Task: estimate the LDA result for trigonal Al3Ga5Se7S (P3m1, no. 156) (P = 2 GPa) (remark: doubtful).
Answer: average electron effective mass 0.20 m_e

Q: What does MVS give for triclinic C20H17ClN2O4 (P1, no. 1) (remark: doubtful)?
A: The average electron effective mass is 6.45 m_e.

Task: estimate the r2SCAN+rVV10 result for triclinic InHgBr4 (P-1, no. 2) (keeping the HgGaBr4 lattice).
Answer: average electron effective mass 0.82 m_e

Q: What does r²SCAN give for tetragonal MoW3O12 (I4mm, no. 107) ((110) in-plane biaxial strain of -2%) (remark: doubtful)?
A: The average electron effective mass is 0.26 m_e.

Q: What does GGA-PBEsol give for triclinic W2PbBa3O6F8 (P1, no. 1) (keeping the Ba3CaW2O6F8 lattice) (remark: doubtful)?
A: The average electron effective mass is 2.47 m_e.

Task: estimate the TASK result for monoclinic InCd2AgSe4 (Cm, no. 8).
Answer: average electron effective mass 0.14 m_e

Task: estimate the r2SCAN+D3(BJ) result for monoclinic C4OS5 (Pc, no. 7) (P = 2 GPa).
Answer: average electron effective mass 1.51 m_e

Q: What does GGA-PBEsol give for rhombohedral Pb4Cd3S3Se4 (R3m, no. 160)?
A: The average electron effective mass is 0.20 m_e.

Task: estimate the LDA result for cubic BiCdBaNa (F-43m, no. 216) (remark: doubtful).
Answer: average electron effective mass 0.79 m_e

Task: estimate the LMBJ result for Mg5S2SeTe2 (C2/m).
Answer: average electron effective mass 0.32 m_e

Q: What does vdW-DF-cx give for tetragonal Au2AsPO8 (P-4, no. 81)?
A: The average electron effective mass is 6.59 m_e.

Q: What does GGA-PBEsol give for trigonal CdBe4Te5 (P3m1, no. 156)?
A: The average electron effective mass is 0.58 m_e.

Q: What does HSE06+D3(BJ) give for triclinic C14H16Cl2N2O6 (P-1, no. 2) (P = 8 GPa)?
A: The average electron effective mass is 4.03 m_e.

Q: What does LDA give for rhombohedral C3I3N3 (R-3c, no. 167) (P = 3 GPa)?
A: The average electron effective mass is 0.73 m_e.

Task: estimate the GGA-PBEsol result for brownmillerite Sr2In2O5 (Ima2) (-1% uniaxial strain along [010]).
Answer: average electron effective mass 0.30 m_e

Task: estimate the r²SCAN result for Na2HgSnSSe3 (Cm).
Answer: average electron effective mass 0.17 m_e

Q: What does rVV10 give for orthorhombic C2N2Se3 (Pnma, no. 62) (P = 1 GPa)?
A: The average electron effective mass is 0.65 m_e.

Q: What does GGA-PBEsol give for monoclinic TiAlLaO5 (C2/c, no. 15) ((001) in-plane biaxial strain of -1.5%) (remark: doubtful)?
A: The average electron effective mass is 3.17 m_e.

Q: What does HSE give for monoclinic HfBaAsPO8 (Cm, no. 8) (remark: doubtful)?
A: The average electron effective mass is 0.64 m_e.

Task: estimate the rVV10 result for C16H6S6 (C2/c) (at 1.5 GPa).
Answer: average electron effective mass 2.37 m_e

As measured, CdSe (P63mc) has an electron mass of 0.13 m_e (at Γ).
Task: estimate the GGA-PBEsol result for rhombohedral CdSe (R3m, no. 160).
Answer: average electron effective mass 0.05 m_e

Q: What does GGA-PBEsol give for tetragonal Nb2TaCa4LiO12 (I4/mmm, no. 139)?
A: The average electron effective mass is 0.70 m_e.

Q: What does rVV10 give for monoclinic GaAlS2 (Cm, no. 8) (remark: doubtful)?
A: The average electron effective mass is 0.47 m_e.

Task: estimate the r²SCAN result for tetragonal VTaCu6Te8 (P-4m2, no. 115).
Answer: average electron effective mass 1.26 m_e